PET-MAD-S 1.6 (machine-learned potential) run on Al4 As2 P1 Sb1 [Pm, #6], ε_[001] = -0.75%, uniaxial finished: lowest optical phonon at the zone centre (negative if imaginary) = 59.08 cm⁻¹
PBE+D3(BJ) run on HfSn3S7Se [Pm] finished: lattice constant a = 6.382 Å, lattice constant b = 3.657 Å, lattice constant c = 11.72 Å, density = 5.086 g/cm³, mean distance to the nearest neighbour = 2.569 Å, β of the conventional cell = 90.48 °